With GGA-PBEsol, we obtain for a neutral silicon-site vacancy (site 5 of 7) in Si7CGe6 in P1 (28 atoms per supercell) a D(E) averaged from about 0.4 eV below to about 0.4 eV above EF of 0.170 states/eV per atom.
Calculations on NiCuAl2 in P4/mmm with AM05 yield a D(E) averaged from about 0.4 eV below to about 0.4 eV above EF of 0.241 states/eV per atom.
With GGA-PBEsol, we obtain for HfSc5FeSb2 in Amm2 a D(E) averaged from about 0.4 eV below to about 0.4 eV above EF of 0.977 states/eV per atom and a mixing enthalpy with respect to P-62m Sc6FeSb2 and P-62m Hf6FeSb2 of 32.72 meV/atom.
With revPBE, we obtain for substitutional selenium on the arsenic site in Hg2AsI in R3m (Se doping level: 25%) a D(E) averaged from about 0.4 eV below to about 0.4 eV above EF of 0.193 states/eV per atom.
With GGA-PBEsol, we obtain for SrPd2Ge2 in I4/mmm a D(E) averaged from about 0.4 eV below to about 0.4 eV above EF of 0.543 states/eV per atom.
With GGA-PBE, we obtain for substitutional zinc on the germanium site (site 3 of 3) in ordered Pd2Ge0.5Si0.5 in P-6 (1-in-6 replacement) a D(E) averaged from about 0.4 eV below to about 0.4 eV above EF of 0.289 states/eV per atom.
Calculations on InB3P2Sb2 in Pm with PW91 yield a D(E) averaged from about 0.4 eV below to about 0.4 eV above EF of 0.278 states/eV per atom.
With GGA-PBEsol, we obtain for substitutional calcium on the strontium site in SrPtGe3 in I4mm (Ca doping level: 11.1%) a D(E) averaged from about 0.4 eV below to about 0.4 eV above EF of 0.321 states/eV per atom.
Calculations on a neutral titanium-on-silver antisite defect in Ti2Ag in I4/mmm (27-atom supercell at +2% (001) epitaxial strain) with LDA yield a D(E) averaged from about 0.4 eV below to about 0.4 eV above EF of 0.901 states/eV per atom.
Calculations on TaNbC2 in P-6m2 with r²SCAN yield a D(E) averaged from about 0.4 eV below to about 0.4 eV above EF of 0.415 states/eV per atom.
Calculations on a hafnium substitutional in alpha-wolfram (1-in-32 replacement) with SCAN yield a D(E) averaged from about 0.4 eV below to about 0.4 eV above EF of 0.391 states/eV per atom.
With GGA-PBEsol, we obtain for a neutral titanium-site vacancy in TiVRuC in P-3m1 (32 atoms per supercell) a D(E) averaged from about 0.4 eV below to about 0.4 eV above EF of 0.709 states/eV per atom.
Calculations on In substituting for Si (next to 3 C) in CSi3 in R3m (1 in 21) with r2SCAN+D3(BJ) yield a D(E) averaged from about 0.4 eV below to about 0.4 eV above EF of 0.115 states/eV per atom.
Calculations on Cl substituting for S (next to 3 Mo) in TaMoS4 in P-6m2 (25% Cl) with r2SCAN+rVV10 yield a D(E) averaged from about 0.4 eV below to about 0.4 eV above EF of 0.711 states/eV per atom.
With LDA, we obtain for Zn substituting for Si (next to 2 Mo, 6 Si and 4 Ti) in TiMoSi2 in Pmm2 (1 in 16) a D(E) averaged from about 0.4 eV below to about 0.4 eV above EF of 0.496 states/eV per atom.
Calculations on substitutional tin on the titanium site in ordered Hf0.6Ti0.4N in R-3m (Sn doping level: 16.7%) with GGA-PBEsol yield a D(E) averaged from about 0.4 eV below to about 0.4 eV above EF of 0.352 states/eV per atom.
Calculations on Hf4AlGa in I422 with AM05 yield a D(E) averaged from about 0.4 eV below to about 0.4 eV above EF of 0.962 states/eV per atom.
With GGA-PBEsol, we obtain for a neutral C interstitial in bct Sn in I4/mmm (32-atom cell) (remark: doubtful: the k-mesh, or the interpolation on it, may be too coarse) a D(E) averaged from about 0.4 eV below to about 0.4 eV above EF of 0.559 states/eV per atom.
With GGA-PBE, we obtain for substitutional oxygen on the nitrogen site (site 1 of 3) in Zr6CN3 in R3 (1-in-9 replacement) a D(E) averaged from about 0.4 eV below to about 0.4 eV above EF of 0.517 states/eV per atom.
With RPBE, we obtain for cobalt(II,III) sulfide in I4_1/amd a D(E) averaged from about 0.4 eV below to about 0.4 eV above EF of 0.680 states/eV per atom.
Calculations on Li5In4 in P-3m1 with vdW-DF yield a D(E) averaged from about 0.4 eV below to about 0.4 eV above EF of 0.173 states/eV per atom.
With PBE+U, we obtain for Nb substituting for Te in Fe2TeO6 in P42/mnm (1 in 4) (remark: not the ground state) a D(E) averaged from about 0.4 eV below to about 0.4 eV above EF of 0.160 states/eV per atom, a degree of spin polarisation around EF of 66.46 %, a net μ_spin per cell of 38.99 μ_B and a largest single-site spin moment (m_max) of 4.148 μ_B.
With GGA-PBE, we obtain for substitutional nitrogen on the oxygen site in CsOs2O6 in I4_1/amd (1-in-24 replacement) a D(E) averaged from about 0.4 eV below to about 0.4 eV above EF of 0.527 states/eV per atom.
With GGA-PBEsol, we obtain for substitutional indium on the titanium site (site 2 of 2) in NbTi3O8 in Cmmm (1-in-6 replacement) a D(E) averaged from about 0.4 eV below to about 0.4 eV above EF of 0.386 states/eV per atom.